{"formula": "gaseous SnF4(PH3)", "case": "name: tetrafluoro(phosphine)tin", "xc": "ωB97X-D3(BJ)", "shortest Sn–F bond length (central atom to ligand) [Å]": 1.893, "longest center-to-ligand Sn–F distance [Å]": 1.911, "interatomic distance d(Sn-P) [Å]": 2.656, "smallest F–Sn–F valence angle [deg]": 99, "largest F–Sn–F bond angle [deg]": 118, "smallest fluorine–tin–phosphorus angle [deg]": 81}
{"formula": "gaseous SnF4(PMe3)⁻", "case": "doublet, anion of: tetrafluoro(trimethylphosphine)tin", "xc": "ωB97X-D3(BJ)", "shortest Sn–F bond length (central atom to ligand) [Å]": 1.984, "longest center-to-ligand Sn–F distance [Å]": 2.045, "interatomic distance d(Sn-P) [Å]": 2.806, "smallest F–Sn–F valence angle [deg]": 90, "largest F–Sn–F bond angle [deg]": 160, "smallest fluorine–tin–phosphorus angle [deg]": 71}
{"formula": "gaseous SnF4(OMe2)⁺", "case": "doublet, in loosely held pieces, cation of: (dimethyl ether)tetrafluorotin", "xc": "ωB97X-D3(BJ)", "shortest Sn–F distance [Å]": 1.864, "interatomic distance d(Sn-O) [Å]": 4.381}
{"formula": "gaseous SnF4(NMe3)⁻", "case": "doublet, anion of: tetrafluoro(trimethylamine)tin", "xc": "ωB97X-D3(BJ)", "shortest Sn–F bond length (central atom to ligand) [Å]": 1.969, "longest center-to-ligand Sn–F distance [Å]": 2.044, "interatomic distance d(Sn-N) [Å]": 2.581, "smallest F–Sn–F valence angle [deg]": 93, "largest F–Sn–F bond angle [deg]": 162, "smallest fluorine–tin–nitrogen angle [deg]": 78}
{"formula": "gaseous SnF4(py)⁻", "case": "doublet, anion of: tetrafluoro(pyridine)tin", "xc": "ωB97X-D3(BJ)", "shortest Sn–F bond length (central atom to ligand) [Å]": 1.958, "longest center-to-ligand Sn–F distance [Å]": 2.046, "interatomic distance d(Sn-N) [Å]": 2.560, "smallest F–Sn–F valence angle [deg]": 91, "largest F–Sn–F bond angle [deg]": 158, "smallest fluorine–tin–nitrogen angle [deg]": 78}
{"formula": "gaseous SnF4(PH3)⁻", "case": "doublet, in loosely held pieces, anion of: tetrafluoro(phosphine)tin", "xc": "ωB97X-D3(BJ)", "shortest Sn–F distance [Å]": 1.952, "interatomic distance d(Sn-P) [Å]": 4.174}